Simulation summary

compound	space group	case	theory	remark	result
tetragonal lanthanum niobate	-	at 300 kelvin	r2SCAN	-	frequency below which phonons contribute 50% of κL in 100 nm grains 68 cm-1; frequency below which phonons contribute 90% of κL in 100 nm grains 322 cm-1
NaNbO2	No. 194	-	HSE06	-	ε_inf 7.68; refractive index n 2.77; birefringence magnitude 1.357; R (below Eg) 0.221; electronic polarizability volume 7.18 Å³ per formula unit
W2MoS6	P-6m2	-	r2SCAN and r2SCAN+rVV10	signs depend on the cell's orientation	ionic contribution to the Pockels coefficient r22 -0.01 pm/V
Ga3AlP4	No. 215	-	r2SCAN	-	root-mean-square displacement of Ga along one axis at 298 K 0.082 Å; root-mean-square displacement of Al along one axis at 298 K 0.082 Å; root-mean-square displacement of P along one axis at 298 K 0.077 Å
β-calcium nitride	-	at 600 kelvin	r2SCAN	-	median free path ℓ of the phonons that carry heat 15 nm; median speed of heat-carrying phonons 3.5 km/s; median τph (heat carriers) 3.6 ps
Y3CuSiS7	No. 173	-	r2SCAN	signs depend on the cell's orientation	ionic contribution to the Pockels coefficient r33 -0.90 pm/V; ionic contribution to the Pockels coefficient r13 0.90 pm/V; ionic contribution to the Pockels coefficient r51 0.10 pm/V; ionic contribution to the Pockels coefficient r41 -0.02 pm/V
Rh2CoSn	No. 139	-	r2SCAN	-	αa (300 K) -1.3 ppm/K; thermal expansion coefficient along the b axis at 300 K -1.3 ppm/K; linear thermal expansion coefficient along the c axis at 300 K 61.0 ppm/K
yttrium oxytungstate	No. 136	at 600 kelvin	r2SCAN	-	frequency below which phonons contribute 50% of κL in 100 nm grains 74 cm-1; frequency below which phonons contribute 90% of κL in 100 nm grains 234 cm-1
NaLa2TaO6	P21/c	holes	HSE06 + SOC	-	S (600 K, doping 1e+18 cm⁻³) 806 μV/K; S (600 K, doping 1e+19 cm⁻³) 608 μV/K; S (600 K, doping 1e+20 cm⁻³) 410 μV/K; S (600 K, doping 1e+21 cm⁻³) 211 μV/K
Cu2ZnSiTe3S	No. 8	holes in the valence band	r2SCAN + SOC	The undoped crystal's own electrons and holes change the coefficient by 10 μV/K or more up to 10¹⁸ per cm³ at 600 K and up to 10¹⁹ at 900 K, and the second set's often at heavier doping and lower temperature too. Those values, of which some even have their sign reversed, hang on the gap, and on giving electrons and holes the same relaxation time. r2SCAN usually makes a gap too narrow. HSE06 gives these bands a gap of 1.02 eV	S (900 K, doping 1e+18 cm⁻³) -11 μV/K; S (900 K, doping 1e+19 cm⁻³) 377 μV/K; S (900 K, doping 1e+20 cm⁻³) 277 μV/K; S (900 K, doping 1e+21 cm⁻³) 138 μV/K
ThGa2	P6/mmm	holes	r2SCAN + SOC	The undoped crystal's own electrons and holes change the coefficient by 10 μV/K or more up to 10²¹ per cm³ at 300 K, up to 10²¹ at 600 K and up to 10²¹ at 900 K, and the second set's often at heavier doping and lower temperature too. Those values, of which some even have their sign reversed, hang on the overlap, and on giving electrons and holes the same relaxation time. r2SCAN can close a real gap	S (600 K, doping 1e+18 cm⁻³) -55 μV/K; S (600 K, doping 1e+19 cm⁻³) -55 μV/K; S (600 K, doping 1e+20 cm⁻³) -54 μV/K; S (600 K, doping 1e+21 cm⁻³) 10 μV/K
Sr2MnAs2	No. 72	-	r2SCAN+rVV10	-	calculated energy gap 1.33 eV